With rVV10, we obtain for a sheet of InGaSe3 (Cmc21) (1 layer) a hole conductivity effective mass (directional harmonic mean) of 0.517 mₑ.

Calculations on a two-dimensional structure of trigonal I6Mg2Mn (P-31m, trigonal) (1-layer) with r2SCAN+rVV10 yield an electron affinity (EA) of 3.44 eV.

With r2SCAN, we obtain for Mo replacing Sn (MoSn) in Sr2PbO4-type Cd2O4Sn (substituted fraction x = 1/4) (remark: doubtful: the moment doesn't fit the electron count, so bands are partly filled on this k-mesh) a net μ_spin per cell of 1.812 μB and a largest local spin magnetic moment μ_spin of 1.120 μB.

With HSE06, we obtain for NbPd7 (Fmmm) a computed E_gap of 0.00 eV.

With HSE06, we obtain for the (100) face of orthorhombic AsBa4Br5 (Immm, orthorhombic) (9.7 Å thick) a computed E_gap of 1.69 eV.

Calculations on Nb replacing Zn (NbZn) in β-NaFeO2-type GeN2Zn (substituted fraction x = 1/8) with r2SCAN (remark: doubtful: it includes the strain energy of another functional's geometry) yield an energy of substitution of 2.68 eV.

With HSE06, we obtain for Y replacing Ca (YCa) in monoclinic CaCrF5 (C2/c, monoclinic) (substituted fraction x = 1/4) a computed maximum gap around the Fermi energy of 2.925 eV, a computed HOMO-LUMO gap of 0.324 eV, a net μ_spin per cell of 13 μB and a largest local spin magnetic moment μ_spin of 3.254 μB.

Calculations on Si replacing Pd (SiPd) in trigonal PdTe2 (P-3m1, trigonal) (substituted fraction x = 1/9) with HSE12s yield a DOS near EF (about ±0.4 eV) of 0.346 states/eV per atom.

Calculations on hexagonal CGaHf2 (P63/mmc, hexagonal) with HSE06 yield a DOS near EF (about ±0.2 eV) of 0.235 states/eV per atom.

Calculations on La2Y3Bi4Sb (Imm2) with r2SCAN yield a mean Y–neighbor distance (6 nearest neighbors) of 3.199 angstrom.

Calculations on Mg substituting for Ge (site 2 of 3) in IrGe4 (P3121) (1 in 24) with HSE06 yield an energy of substitution of 0.28 eV.

Calculations on neutral antisite Mn on the Hf sublattice (MnHf) in cubic F6HfMn (Fm-3m, cubic) (relative to the pure elements, supercell of 32 atoms) with r2SCAN (remark: doubtful) yield a formation energy of 7.00 eV.

Calculations on monoclinic Ir8Ni2V (C2/m, monoclinic) with PBEsol yield a DOS near EF (about ±0.4 eV) of 0.985 states/eV per atom, an arithmetic mean of the Voigt and Reuss shear moduli of 185.2 GPa, an isotropic Young's modulus in the Voigt–Reuss–Hill (VRH) scheme of 470.4 GPa, a VRH Poisson's ratio of 0.270, a longitudinal wave velocity of the polycrystalline aggregate of 5.514 km/s and a polycrystalline shear wave velocity of 3.096 km/s.

With HSE06+D3(BJ), we obtain for NbVSe4 (C2/m) a magnetization M of 0.33 μB/atom.

With r2SCAN, we obtain for a thin (100)-oriented layer of In2Pd2Zn (~10 Å thick, indexed on the ordered crystal's axes, outermost In replaced by Sn) an electron work function of 4.65 eV.

With r2SCAN, we obtain for the (110) face of monoclinic Hf2N5VZr2 (C2/m, monoclinic) (11.9 Å thick) (remark: doubtful) an electron work function of 3.81 eV.

With PBEsol, we obtain for the (10-10) surface of Fe3Co2Pt (P-3m1) (14.0 Å film) (remark: doubtful: the cells may differ in a second way, such as a distortion that only some of them made, so their differences needn't come from the stated change) a magnetization M of 2.03 μB/atom.

Calculations on the (001) face of orthorhombic GeNbTa (Pnma, orthorhombic) (16.9 Å thick) with HSE06 yield a DOS near EF (about ±0.2 eV) of 0.372 states/eV per atom.

Calculations on trigonal AuBa6Ni (P-31c, trigonal) with PBEsol yield a formation energy per atom of -0.18 eV/atom.

With r2SCAN+D3(BJ)-ATM, we obtain for the (110) face of monoclinic Ca2Ge3O8 (C2/m, monoclinic) (5.1 Å thick) an electron affinity (EA) of 3.43 eV.

Calculations on SbVO4 (I41md) with r2SCAN+D3(BJ) yield a largest local spin magnetic moment μ_spin of 1.616 μB.

Calculations on Sn3PbSi2 (I-4m2) with N12-SX yield a computed E_gap of 0.00 eV.

Calculations on layered perovskite F4K2Zn with PET-MAD-S 1.6 (machine-learned potential) yield a formation energy per atom of -2.90 eV/atom.

With EV93, we obtain for Cl replacing S (ClS) (site 3 of 3) in wurtzstannite Cu2S4SnZn (substituted fraction x = 1/16) a net μ_spin per cell of 1.001 μB and a largest local spin magnetic moment μ_spin of 0.225 μB.

With PBEsol, we obtain for a thin (110)-oriented layer of InPtY2 (~10 Å thick, indexed on the ordered crystal's axes) a computed E_gap of 0.00 eV.

With r2SCAN, we obtain for P replacing Se (PSe) in a sheet of PtS4Se2Ta2 (substituted fraction x = 1/10) (remark: doubtful) an electron work function of 5.36 eV.

With HSE06, we obtain for neutral antisite Pd on the In sublattice (PdIn) (next to 3 Au and 6 Pd) in trigonal AuIn2NiPd (P3m1, trigonal) (30 atoms per supercell) a DOS near EF (about ±0.4 eV) of 0.369 states/eV per atom.

With r2SCAN, we obtain for Zr substituting for Ca in CaMgNi2In4 (Amm2) (1 in 4) a DOS near EF (about ±0.4 eV) of 0.425 states/eV per atom.

With r2SCAN+rVV10, we obtain for a neutral K interstitial in KAgRuCl6 (P312) (27-atom cell) a net μ_spin per cell of 5 μB and a largest local spin magnetic moment μ_spin of 1.142 μB.

Calculations on the (001) surface of pyrite-type GeN2 (Pa-3) (7.0 Å film) with HISS yield an E_vac − E_VBM of 5.82 eV.

Calculations on the (010) face of monoclinic AsB3NP (Cm, monoclinic) (4.4 Å thick) with PBEsol yield a surface formation energy of 0.95 J m-2.

With HSE06, we obtain for a (0001) film of EuHg3 (about 8 Å thick) (remark: not the ground state; doubtful: this k-mesh is coarse for a metal) an electron work function of 3.51 eV.